{"compound": "Li3Be3As2P", "space_group": "P4/nmm", "method": "hybrid DFT (HSE06)", "calculated minimum direct band gap [eV]": 1.58}
{"compound": "Y3Ag2AuTe6", "space_group": "P31m", "method": "hybrid DFT (HSE06)", "calculated minimum direct band gap [eV]": 2.04, "calculated density [g cm⁻³]": 6.33, "decomposition energy (negative if stable) [meV/atom]": 36}
{"compound": "tetragonal Hf₂BiLaO₇", "space_group": "P4₃", "method": "hybrid DFT (HSE06)", "calculated minimum direct band gap [eV]": 4.69}
{"compound": "GeSb2Te", "space_group": "R3m", "method": "hybrid DFT (HSE06)", "calculated minimum direct band gap [eV]": 0.67}
{"compound": "monoclinic Sn₃PbSe₄", "space_group": "P2₁/m", "method": "hybrid DFT (HSE06)", "calculated minimum direct band gap [eV]": 1.28}
{"compound": "orthorhombic Pd₃K₄Cs₂C₆", "space_group": "C222₁", "method": "hybrid DFT (HSE06)", "calculated minimum direct band gap [eV]": 2.35}
{"compound": "Ba2Ca2Zn3As3F5", "space_group": "P4/nmm", "method": "hybrid DFT (HSE06)", "calculated minimum direct band gap [eV]": 0.70}
{"compound": "Mg2GaSbN4", "space_group": "I-42m", "method": "hybrid DFT (HSE06)", "calculated minimum direct band gap [eV]": 2.45, "calculated band gap with SOC [eV]": 2.45}
{"compound": "tetragonal SnInAgSe₄", "space_group": "I-4", "method": "r2SCAN+rVV10", "calculated minimum direct band gap [eV]": 0.60}
{"compound": "rhombohedral Mo₂WMgN₆", "space_group": "R3m", "method": "hybrid DFT (HSE06)", "calculated minimum direct band gap [eV]": 1.86}
{"compound": "RbLuF4", "space_group": "Pnma", "method": "hybrid DFT (HSE06)", "calculated minimum direct band gap [eV]": 8.85}
{"compound": "triclinic Zn₄Al₁₃O₂₆N₂F", "space_group": "P-1", "method": "hybrid DFT (HSE06)", "calculated minimum direct band gap [eV]": 3.25}
{"compound": "orthorhombic HfOS", "space_group": "Pnma", "method": "hybrid DFT (HSE06)", "calculated minimum direct band gap [eV]": 3.19}
{"compound": "monoclinic Ga₂HgCs₄GeTe₈", "space_group": "Cc", "method": "hybrid DFT (HSE06)", "calculated minimum direct band gap [eV]": 0.92, "calculated band gap with SOC [eV]": 0.80}
{"compound": "CaGeO3", "space_group": "I41/a", "method": "hybrid DFT (HSE06)", "calculated minimum direct band gap [eV]": 4.65}
{"compound": "orthorhombic CaSiAs₂", "space_group": "Pna2₁", "method": "hybrid DFT (HSE06)", "calculated minimum direct band gap [eV]": 2.10, "calculated band gap with SOC [eV]": 1.92}
{"compound": "hexagonal Ga₃AsP₃H₃", "space_group": "P6₃mc", "system": "ISPIN = 1", "method": "HSEsol", "calculated minimum direct band gap [eV]": 2.09, "calculated density [g cm⁻³]": 3.67}
{"compound": "monoclinic BeGe₄O₉", "space_group": "C2/m", "method": "hybrid DFT (HSE06)", "calculated minimum direct band gap [eV]": 4.35, "calculated band gap with SOC [eV]": 4.33, "calculated density [g cm⁻³]": 5.73, "decomposition energy (negative if stable) [meV/atom]": 19}
{"compound": "SrCd3O4", "space_group": "Pm-3m", "method": "hybrid DFT (HSE06)", "calculated minimum direct band gap [eV]": 1.68, "calculated density [g cm⁻³]": 7.25, "decomposition energy (negative if stable) [meV/atom]": 41}
{"compound": "Tl4HgZn5Te8", "space_group": "C2", "method": "hybrid DFT (HSE06)", "calculated minimum direct band gap [eV]": 1.73}
{"compound": "rhombohedral Sn₂Ba₃O₆", "space_group": "R3c", "method": "hybrid DFT (HSE06)", "calculated minimum direct band gap [eV]": 3.29, "calculated density [g cm⁻³]": 6.24, "decomposition energy (negative if stable) [meV/atom]": 123}
{"compound": "CdBe4Se5", "space_group": "I-4m2", "method": "hybrid DFT (HSE06)", "calculated minimum direct band gap [eV]": 3.27}
{"compound": "rhombohedral AlInO₃", "space_group": "R-3", "method": "hybrid DFT (HSE06)", "calculated minimum direct band gap [eV]": 4.61, "calculated density [g cm⁻³]": 6.03, "decomposition energy (negative if stable) [meV/atom]": 63}
{"compound": "hexagonal MoSi₂", "space_group": "P6₂22", "method": "hybrid DFT (HSE06)", "calculated minimum direct band gap [eV]": 0.53}
{"compound": "chalcopyrite MgSiP2", "space_group": "I-42d", "method": "hybrid DFT (HSE06)", "calculated minimum direct band gap [eV]": 2.00, "experiment": "band gap 2.03 eV (chalcopyrite, 298 K, pseudodirect, E perpendicular to c, photoconductivity)"}
{"compound": "tetragonal MoAg₄O₅", "space_group": "I-4", "method": "r2SCAN+U", "calculated minimum direct band gap [eV]": 0.69, "calculated band gap with SOC [eV]": 0.67}
{"compound": "monoclinic Ti₂O₃", "space_group": "P2₁/c", "method": "r2SCAN+U", "calculated minimum direct band gap [eV]": 1.12}
{"compound": "GaOCl", "space_group": "Pbca", "method": "hybrid DFT (HSE06)", "calculated minimum direct band gap [eV]": 4.35, "calculated density [g cm⁻³]": 3.00, "decomposition energy (negative if stable) [meV/atom]": -28}
{"compound": "rhombohedral Na₆XeO₈", "space_group": "R-3", "method": "hybrid DFT (HSE06)", "calculated minimum direct band gap [eV]": 0.95}
{"compound": "ilmenite-type SnMgO₃", "space_group": "R-3", "method": "hybrid DFT (HSE06)", "calculated minimum direct band gap [eV]": 4.73, "calculated band gap with SOC [eV]": 4.51, "experiment": "SnMgO3 (phase not stated): optical gap 3.38 eV (film, direct allowed, spray-deposited from 1:1 Mg:Sn solution, annealed at 500 C, Tauc plot)"}
{"compound": "ScAsSe2S", "space_group": "P21/m", "method": "hybrid DFT (HSE06)", "calculated minimum direct band gap [eV]": 1.71}
{"compound": "Ba5Ta4O15", "space_group": "P-3m1", "method": "r2SCANh", "calculated minimum direct band gap [eV]": 4.47, "calculated band gap with SOC [eV]": 4.35, "calculated density [g cm⁻³]": 7.98, "decomposition energy (negative if stable) [meV/atom]": -41, "experiment": "band gap 3.9 eV (layered perovskite type, powder)"}